- aminated monoclinic HfO2(001), with 3.8 bridging NH2 and 3.8 bridging OH per nm², F atom (bonded to B; accepting an H bond from N, accepting an H bond from O) of intact adsorbed BF3, coverage 0.95 per nm²: PBEsol ΔSCF on r²SCAN+rVV10 geometries (remark: its lab check passed, but had no case like this; the surface is metastable, as it has a lower form) E_B(F 1s) (adsorbate-free surface E_vac = 0, calibrated to one experimental line) 690.68 eV